Simulation summary

Bi2 S6 Tl3 Y1 (space group C2/m, no. 12)
functional: r2SCAN+rVV10
CBM effective mass: 0.28 m0